Calculated properties

[HSE06 hybrid DFT] platinum nickel silicide PtNi₃Si₄ (P2₁/m, no. 11): mean density of states in a window of roughly ±0.4 eV centred on E_F = 0.210 states/eV per atom
[PET-OMAD-S (machine-learned potential)] SrLa2InN (P2/m), Ga substituting for In, 1 in 6: substitutional energy = 0.41 eV
[HSE06 hybrid DFT] lutetium oxyselenide (P6₃/mmc, no. 194), V_{O} (q = 0) defect, supercell size: 30 atoms: calculated max. energy gap near E_F = 1.815 eV, calculated occupied-unoccupied gap = 1.815 eV
[r²SCAN+D3(BJ)] zirconium titanium vanadium sulfide Zr₂TiVS₈ (P-3m1, no. 164), Cl_{S} defect (site 1 of 4), 1 of 24 replaced (remark: doubtful: the cells may differ in a second way, such as a distortion that only some of them made, so their differences needn't come from the stated change): lattice parameter along the a axis = 3.533 angstrom, change in average atomic volume = 1.096 %
[HSE06 hybrid DFT] dilead trioxide (R-3, no. 148), Ge_{Pb} defect (6-fold site), 1 of 16 replaced (remark: doubtful: it includes the strain energy of another functional's geometry): substitutional energy = -2.67 eV
[MACE-MPA-0 (machine-learned potential)] Y₃Ir₂Pd intermetallic (Cmmm, no. 65), Pd_{Y} (q = 0) defect (8-fold site), relative to the pure elements, supercell of 24 atoms: E_f = 1.74 eV
[HSE06 hybrid DFT] scandium hafnium sulfide Sc₂HfS₄ (Cmmm, no. 65), V_{Sc} (q = 0) defect, relative to the pure elements, supercell of 28 atoms (remark: doubtful: it includes the strain energy of another functional's geometry): E_f = 1.97 eV
[HSE06 hybrid DFT] cadmium mercury telluride CdHg₄Te₅ (Cm, no. 8), Ga_{Hg} defect (site 2 of 2), 1 of 12 replaced: calculated occupied-unoccupied gap = 0.000 eV
[MACE-MPA-0 (machine-learned potential)] barium strontium bismuth oxide Ba₃SrBi₄O₁₀ (Pmc2₁, no. 26): formation energy per atom = -2.09 eV/atom
[HSE06 hybrid DFT] Zr3O2, (10-11) film, about 12 Å thick, with Hf for the outermost Zr: calculated energy band gap = 0.00 eV
[HSE06 hybrid DFT] magnesium cadmium zinc sulfide Mg₂Cd₂ZnS₅ (Imm2, no. 44), (100) facet, 6.0 Å thick film: calculated energy band gap = 3.15 eV
[mBEEF] La₂Zn₃Al₆ intermetallic (P-62m, no. 189), (10-10) facet, 20.1 Å thick film: work function φ = 3.77 eV
[HSE06 hybrid DFT] K₂BeGeCl₆ (R3, no. 146) (remark: doubtful: it relaxed to a cell whose proportions differ from the given one's by over 8%): calculated energy band gap = 5.38 eV
[vdW-DF-cx] BeCu₃Se₂Te₂ (C2, no. 5) (remark: doubtful: it includes the strain energy of another functional's geometry): formation energy per atom = -0.13 eV/atom
[r2SCAN meta-GGA] Ti₂Ru₅Al₃ intermetallic (P2/m, no. 10), (110) facet, 5.5 Å thick film: E_surf = 2.90 J/m^2
[HSE06 hybrid DFT] cubic BaOsO₃, Sb_{Os} defect, 1 of 7 replaced: net spin magnetisation per cell = 13 μ_B, largest single-site spin moment (m_max) = 1.221 μ_B
[HSE06 hybrid DFT] Au₂Zn₂Al intermetallic (Cmc2₁, no. 36), (100) facet, 8.7 Å thick film: work function φ = 4.65 eV
[r2SCAN meta-GGA] Ga₄Al₂PAs₅ (Pm, no. 6), V_{As} (q = 0) defect (site 5 of 5), supercell size: 24 atoms: net spin magnetisation per cell = 0.925 μ_B, largest single-site spin moment (m_max) = 0.097 μ_B
[PET-OMAD-S (machine-learned potential)] In₄PSb₃ (R3m, no. 160): incompressibility = 45 GPa
[rMS-RPBEl] La₄PtPd₃ intermetallic (Pmm2, no. 25): mean density of states in a window of roughly ±0.4 eV centred on E_F = 0.742 states/eV per atom
[HSE06 hybrid DFT] SrGeV₂O₈ (C2/m, no. 12), (100) facet, 8.4 Å thick film: electron affinity (EA) = 4.98 eV
[PET-MAD-S 1.6+D3(BJ) (machine-learned potential)] Hg₄CdSe₄Te (Imm2, no. 44): atomic volume = 30.2 Å³/atom
[LDA+U+SOC] plutonium(III) chloride (P6₃/m, no. 176), (0001) facet, 8.3 Å thick film: ionization potential = 7.08 eV
[PBEsol+DMFT] NiPt₇Cu intermetallic (Imm2, no. 44): long-time d-shell moment in the paramagnet (maximum over sites) = 0.438 μ_B, largest instantaneous d-shell magnetic moment = 1.065 μ_B, m*/m_band = 1.235
[HSE12s] Sc2Pd5Au5 (C2/m), Zn substituting for Au (next to 4 Au, 6 Pd and 2 Sc), 1 in 15: mean density of states in a window of roughly ±0.4 eV centred on E_F = 0.250 states/eV per atom
[DFT (PBEsol)] MnCo₂ intermetallic (Fd-3m, no. 227), Cr_{Mn} defect, 1 of 8 replaced: substitutional energy = 0.72 eV
[HISS] Sr₃SiCl₂ (Immm, no. 71), (010) facet, 13.2 Å thick film: calculated smallest direct gap = 0.733 eV
[SevenNet-l3i5 (machine-learned potential)] Co₅Pd intermetallic (P4/mmm, no. 123): formation energy per atom = -0.01 eV/atom
[BEEF-vdW] sigma-Ni2P2O7 (P21/c), neutral P vacancy, 44-atom cell, from the pure elements (remark: not the ground state; doubtful: it includes the strain energy of another functional's geometry): E_f = 11.14 eV
[DD-r²SCANH] Rb4In2S5 (P-1), Zn substituting for In (site 2 of 2), 1 in 8 (remark: doubtful): calculated max. energy gap near E_F = 2.345 eV
[HSE06 hybrid DFT] ZrAg₂In intermetallic (P4mm, no. 99), (110) facet, 6.8 Å thick film: calculated energy band gap = 0.00 eV
[HISS] La₃Bi₇ intermetallic (Cmmm, no. 65), (100) facet, 9.7 Å thick film (remark: doubtful: it includes the strain energy of another functional's geometry): E_surf = 0.41 J/m^2